Simulation summary

r2SCAN (VASP, relaxed) predicts that the Sb impurity occupying Si site 1 in layer 2 of an amorphous Ti0.50(Si,Ge)0.50 contact to Si0.5Ge0.5 (2 Ge and 2 Si neighbors, wide sample 5) has an energy change on segregation from the bulk of -0.804 eV, a change in electron Schottky barrier height of -0.113 eV and an added volume ΔV from the dopant of 7.86 Å^3.
PET-MAD (a learned potential) gives the O→O hop of N across Si⁴⁺ at the (111) Si/SiO2 interface (model A, site 1, θ(Si–O–Si) = 117°, 117°) a final-state energy relative to the initial state of the hop of -0.184 eV and a diffusion barrier of 1.75 eV.